DFT results

When the gas-phase ion-pair formation e⁻ + MoCl2(NCMe) → MoCl(NCMe)⁺ + Cl⁻ + e⁻ (NCMe: acetonitrile) is calculated with B2GP-PLYP-D3(BJ)//ωB97X-D3(BJ) (remark: not checked against measurements), the thermochemical threshold energy at 0 K is 7.59 eV.

We ran PBE0-D3(BJ)//ωB97X-D3(BJ) on the gas-phase reaction MoOF4 + Si(NH2)3 → MoF4 + Si(O)(NH2)3 (second reactant: a molecular model of a K centre, which is a threefold Si with an unpaired electron; surface modeled: silicon nitride) (remark: not checked against measurements; the pair has a much lower bound form, so the molecule may stay on the site instead) and found that its reaction enthalpy at 298 K is 60.5 kJ/mol.

We ran B2GP-PLYP-D3(BJ)//ωB97X-D3(BJ) on the gas-phase dissociation CrO2HEt → Cr(O)HEt + O (remark: not checked against measurements; the double hybrid and the other functionals disagree; spin-contaminated) and found that its bond dissociation energy at 0 K is 6.74 eV.

We ran RPBE on rescaled PBEsol geometries on the step along [010] on the (100) surface of Cu in Fm-3m (unreconstructed, one layer high, from the vicinal (501) surface with terraces 8.9 Å wide) (remark: the same calculation in r2SCAN+rVV10 missed its lab check) and found that its step formation energy per period is 233 meV and its step formation energy per length is 63.3 meV/Å.